Calculated properties

## aqueous conversion of [Ti(C6H4O2)(H2O)4]⁺ (octahedral, doublet, ligand bound by 2 phenolic O) to [Ti(C6H5O2)(OH)(H2O)3]⁺ (octahedral, doublet, ligand bound by 1 phenolic O and 1 phenolic OH, protonated at coordinated phenolic O), balanced by liquid water; ligand, in any protonation state: catecholate
r²SCAN-D4/SMD//B3LYP-D4 with no outer waters results
remark: not checked against measurements
ΔG°(25 °C): 13.0 kJ/mol

## a-InGaZnO (In:Ga:Zn = 2:1:3), Zn atom (neighbours O at 1.94, 1.94, 1.98, 2.05 and 2.50 Å; nearest metal Ga at 2.78 Å), defect-free, quenched sample 4
r²SCAN ΔSCF results
remark: not checked against measurements; a learned potential made the glass
Zn 2p chemical shift in binding energy, referenced to the average of all Zn sites in the defect-free film: 0.02 eV

## Ni2Si (space group Pnma), Cu migration by the vacancy mechanism, on Ni's site, paired with a vacancy of Ni, axes b < a < c, rich limits set by the pure elements or spontaneous vacancies, ignoring other compounds
r²SCAN results
remark: this method missed its lab check; diffusion in real samples may be far faster
Ea for diffusion, equilibrium cv, Ni-rich: 2.29 eV
Ea for diffusion, equilibrium cv, Si-rich: 1.50 eV

## monoclinic HfO2, Y–In complex (Y_Hf–In_Hf), charge -1, spin 1/2, about C1 symmetry, nucleus: O with 3 Hf at 2.06 to 2.13 Å, 2.54 Å from the atom with the most spin
r²SCAN on HSE06 geometries results
remark: this charge is never the stable one
¹⁷O NQCC: -1.28 MHz
net unpaired spin inside the atomic Voronoi polyhedron: 0.089 electrons

## reaction Ti(CH3)2Cp2* → Ti(CH2)(CH3)Cp2* + H* on Si-terminated C54-TiSi2(111) precovered with 2.8 (Cp) per nm², 1.82 nm² cell
harmonic transition-state theory on RPBE//rev-vdW-DF2 results
remark: the layer rearranges into a higher form than its reference, and a lower one may exist; any barrier to entering the layer is left out; may be too fast, as any rise to the separated fragments isn't counted
log10 of the reactive sticking probability at 300 °C, assuming no blocking by the layer: -27.4

## SiO2 on (110)-oriented Si, Si atom (bonded to 3 Si at 2.35 to 2.42 Å; 3.5 Å from the defect's centre; 6.8 Å into the Si from the other interface) at a Si vacancy (charge -2; 8.6 Å into the Si from the interface) in a stack
r²SCAN ΔSCF on HSE06 geometries results
remark: atoms' shifts narrowly missed their lab check; one small model of the interface; the frozen core made Si's shifts 12% too large in test molecules
Si 2p core-level shift relative to the same atom in the defect-free structure: -1.07 eV

## aqueous cleavage of the Si-C bond of Si(OH)2-CH2 in the ring Si(OH)2CH2(SiH2CH2) (a cluster model of SiC or SiCO) by OH⁻, 3 further explicit waters, etchant at 1 mol/L, associative path
LC-ωPBE-D3(BJ)/SMD//B3LYP-D4 results
remark: this method missed its lab check
Gibbs energy change ΔG for forming the prereaction complex from the separated reactants at 25 °C: 4.5 kJ/mol
relative Gibbs energy of TS1 (Si-O formation, 25 °C, separated reactants taken as zero): 53.1 kJ/mol
ΔG(INT) vs. separated reactants (adduct, 25 °C): 35.9 kJ/mol
ΔG_TS2 relative to the free reactants (Si-C breaking with H transfer, T = 25 °C): 56.9 kJ/mol
G(product complex) − G(separated reactants) at 25 °C: -161.7 kJ/mol

## surface reaction MoO2Br2_ads → MoO2Br_ads + Br_ads on Mo(321) with 5.4 × 10¹⁴ cm⁻² of preadsorbed Al, 1.11 nm² cell
optB88-vdW//rev-vdW-DF2 results
remark: the same calculation in rev-vdW-DF2 missed its lab check on clean surfaces' barriers; it may split as it lands
activation barrier relative to the adsorbed reactant: 0.43 eV

## gallium zinc oxide (amorphous, 5 Ga per 1 Zn), O atom (bonded to 3 Ga; 3.70 Å from the defect) at interstitial H (charge +1; as a hydroxyl; nearest metals Ga at 2.3 Å, Ga at 2.5 Å, Zn at 2.6 Å, Ga at 2.6 Å and Zn at 3.1 Å)
r²SCAN results
remark: not checked against measurements; a learned potential made the glass; without the cell's charged background, about 0.2 eV higher per unit of positive charge; with the core hole its sign may differ
initial-state O 1s core-level shift (CLS) from the mean O binding energy in the defect-free film: 0.43 eV
initial-state oxygen 1s core-electron binding energy minus that of the same atom without the defect: 0.32 eV

## α-cristobalite SiO2(101) surface with 4.9 single silanol groups per nm², band of the O-H stretch of OH bonded to Si (2 modes per cell) at the reacting site after the step La-O-H* + HfCl4 → La-O-HfCl3* + HCl (earlier: LaCp3 binds at O-H and loses Cp as CpH, then H2O replaces the grafted group's Cp with OH, releasing CpH (twice)), 1.6 nm² cell
rev-vdW-DF2 results
remark: not checked against measurements; the product may have lower forms
IR intensity per cell from the dynamic dipole normal to the surface: 17 km/mol

## the reaction HfNI2* → HfNI* + I* on Hf/N-terminated HfN(100)
harmonic transition-state theory on RPBE//rev-vdW-DF2 results
log10 of the forward rate constant in s⁻¹ at 200 °C: 4.9
log10 of the forward rate constant in s⁻¹ at 300 °C: 6.3
log10 of the forward rate constant in s⁻¹ at 400 °C: 7.3
log10(k_rev/s⁻¹) at 300 °C, per site at unit coverages: 7.5

## F-terminated m-HfO2(-111) (18.3 F nm⁻²), reaction Hf(OCH3)3* + F* + Si(CH3)3(OCH3)(g) → Hf(OCH3)4* + SiF(CH3)3(g) at a top Hf atom (originally bonded to 6 F; already out on the surface, 6.3 Å from its lattice site), in a rebuilt form of the surface, 1.31 nm² cell
r²SCAN+rVV10 results
remark: not checked against measurements; includes a rearrangement of the surface; the surface has many rebuilt forms, and lower ones may exist; the surface is metastable, as it has a lower form
ΔE of ligand uptake: -0.33 eV

## tetragonal ZrSiO4 (space group I41/amd, #141), Y–F complex (Y_Zr–F_O), charge +1, spin 1/2, about C1 symmetry, nucleus: Zr with 8 O at 2.07 to 2.31 Å, 2.2 Å from the atom with the most spin
DD-PBE0 on HSE06 geometries results
remark: the isotropic part is numerically unsure by about 3 MHz; the isotropic part lacks core polarization
isotropic component of the ⁹¹Zr hyperfine tensor: 10.6 MHz

## homoepitaxial Pt adatom at a close-packed step on Pt(100)
GGA-PBEsol results
ΔE(terrace → step foot): -0.191 eV

## indium gallium oxide (amorphous, 1 In per 5 Ga), O atom (bonded to 2 In and 1 Ga at 1.80 to 2.14 Å), defect-free, quenched sample 5
HSE06 on r²SCAN geometries results
remark: such values missed their lab check; a learned potential made the glass
¹⁷O quadrupole coupling C_Q (eQV_zz/h): 5.49 MHz

## cassiterite (SnO2), Rh-on-Sn substitution, in its lowest form at each charge
HSE results
remark: the supercell may bias an open shell's anisotropy; not checked against measurements
algebraically smallest eigenvalue of Pij, the elastic dipole tensor, in the 0 charge state (positive if the crystal expands): -7.7 eV
middle principal value of the elastic dipole tensor Pij at q = 0 (positive = expands the crystal): -6.0 eV
largest eigenvalue of the defect force-dipole tensor at charge 0 (positive when the defect expands the lattice): -5.7 eV